Calculations on AlBAs₂ (Pmn2₁, #31) with r²SCAN+D3(BJ)+SOC yield a calculated bandgap of 0.67 eV.
With HSE06, we obtain for PbZn₄SSe₄ (R3m, #160) (using the CdZn₄SSe₄ cell parameters) a calculated bandgap of 1.50 eV.